Ba$_{2}$O$_{9}$P$_{2}$Te (space group P$\bar{1}$) / r2SCAN / shear modulus 26.5 GPa / Young's modulus (Y) 68.4 GPa / Poisson's ratio 0.29 / theoretical density 4.69 g/cm³ / bulk modulus of elasticity 53.5 GPa / universal anisotropic index 1.4
C$_{6}$H$_{16}$Cl$_{2}$N$_{4}$O$_{10}$ (space group P2$_{1}$/c) / r2SCAN+rVV10 shifted to the HSE06 gap / direct optical absorption onset E$_{onset}$ at 1 μm⁻¹ 5.88 eV / calculated E$_{onset}$ − E$_{g}$ 0.54 eV / direct optical absorption onset E$_{onset}$ at 10 μm⁻¹ 6.13 eV / direct absorption coefficient at 589 nm 0.00 per μm / ideal solar cell efficiency η (thickness L = 0.5 μm, direct absorption) 0.0 %